Simulation summary

Calculations on a surface Si atom (bonded to 3 Si, and to Cl of the adsorbate; 0.3 Å below the adsorbate-free surface's top heavy atom; one of 2 alike) beside reacted SOCl2 (split into OS (on Si) and 2 × Cl (on Si)) on clean Si(100)-p(2×2) surface with asymmetric dimers (surface coverage 0.85 nm⁻²) with HSE06 ΔSCF on r2SCAN+rVV10 geometries (remark: its lab check passed, but had no case like this; other products may be lower) yield a core-level Si 2p3/2 binding energy (from the vacuum level of the adsorbate-free surface, calibrated to one measured line) of 105.08 eV and a core-level Si 2p3/2 binding-energy shift (relative to the substrate's own line) of 0.79 eV.